{"compound": "YbMgGe", "space_group": "Pnma", "system": "(100) surface plane, 7.2 Å thin film", "method": "DFT-r2SCAN", "surface energy σ [J m⁻²]": 1.03}
{"compound": "SrTe3", "space_group": "P-421m", "system": "(100) surface, 7.8 Å film", "method": "DFT (LDA)", "remark": "doubtful: it includes the strain energy of another functional's geometry", "surface energy σ [J m⁻²]": 0.20}
{"compound": "Ti2RhSi2", "space_group": "P4/mbm", "system": "(100) surface plane, 9.1 Å thin film", "method": "DFT (LDA)", "remark": "doubtful: it includes the strain energy of another functional's geometry", "surface energy σ [J m⁻²]": 2.61}
{"compound": "RhAsS", "space_group": "Pca21", "system": "(010) surface plane, 5.8 Å thin film", "method": "DFT-r2SCAN", "surface energy σ [J m⁻²]": 1.41}
{"compound": "PtNi2", "space_group": "C2/m", "system": "(010) surface plane, 7.3 Å thin film", "method": "DFT-HSE06", "remark": "doubtful: it includes the strain energy of another functional's geometry", "surface energy σ [J m⁻²]": 1.73}
{"compound": "BeCd3Te4", "space_group": "I-42m", "system": "(100) surface plane, 15.7 Å thin film", "method": "MACE-MPA-0 (machine-learned potential)", "surface energy σ [J m⁻²]": 0.54}
{"compound": "TaNbW2", "space_group": "Fm-3m", "system": "(110) surface, 9.1 Å film", "method": "DFT-HSE06", "remark": "doubtful: it includes the strain energy of another functional's geometry", "surface energy σ [J m⁻²]": 3.10}
{"compound": "Mg2LaY2", "space_group": "Cmcm", "system": "(001) surface plane, 5.5 Å thin film", "method": "DFT-PBEsol", "surface energy σ [J m⁻²]": 0.92}
{"compound": "NiCu5", "space_group": "Amm2", "system": "(010) surface plane, 6.3 Å thin film", "method": "DFT-PBEsol", "surface energy σ [J m⁻²]": 2.05}
{"compound": "CsNiCl3-type RbCoCl3", "system": "(11-20) surface plane, 13.8 Å thin film", "method": "r²SCAN+rVV10", "remark": "doubtful: it includes the strain energy of another functional's geometry", "surface energy σ [J m⁻²]": 0.22}
{"compound": "Ba2PtSi", "space_group": "Amm2", "system": "(010) surface plane, 10.1 Å thin film", "method": "DFT-HSE06", "remark": "doubtful: it includes the strain energy of another functional's geometry", "surface energy σ [J m⁻²]": 0.60}
{"compound": "CuSnSb", "space_group": "F-43m", "system": "(110) surface, 11.4 Å film", "method": "DFT-r2SCAN", "surface energy σ [J m⁻²]": 0.43}